Computed values

Crystal & Symmetry & System & Functional & Remark & Shortest distance between two atoms [Å] \\
\hline
(001) pyrite LiO2 surface & - & slab thickness = 7.2 Å & r2SCAN meta-GGA & doubtful & 1.318 \\
monoclinic Zr4N5 & No. 12 & - & r2SCAN meta-GGA & - & 2.101 \\
KGdPdO3 & C2/m & - & GGA-PBEsol & - & 1.958 \\
monoclinic SrZnSn2 & No. 11 & - & r2SCAN meta-GGA & - & 2.629 \\
monoclinic Cs3IrF6 & No. 12 & - & HSE06 hybrid DFT & - & 2.015 \\
monoclinic BaCuCoF6 & No. 5 & - & GGA-PBEsol & - & 1.935 \\
Pt7Ag4 & C2/m & - & r2SCAN meta-GGA & - & 2.726 \\
SrAl2TiO6 & C2/c & - & GGA-PBEsol & - & 1.815 \\
monoclinic Ag4Zn2Ga5 & No. 12 & - & r2SCAN meta-GGA & - & 2.695 \\
monoclinic Gd2SCl4 & No. 15 & - & GGA-PBEsol & - & 2.712 \\
monoclinic CoPTe & No. 14 & - & r2SCAN meta-GGA & - & 2.238 \\
monoclinic Sr2Zr3O8 & No. 12 & - & HSE06 hybrid DFT & - & 2.042 \\
hexagonal Fe3In & No. 194 & - & r2SCAN meta-GGA & doubtful: two programs disagree under PBEsol & 2.464 \\
monoclinic Pt3Au2Cu4 & No. 12 & - & r2SCAN meta-GGA & - & 2.632 \\
monoclinic CaO4 & No. 10 & - & GGA-PBEsol & - & 1.246 \\
monoclinic Fe2P2O7 & No. 14 & - & HSE06 hybrid DFT & - & 1.517 \\